DFT results

## NbCu₂ (I4/mmm, tetragonal), at the lattice parameters of NbPt₂
PBEsol results
calculated energy gap: 0.00 eV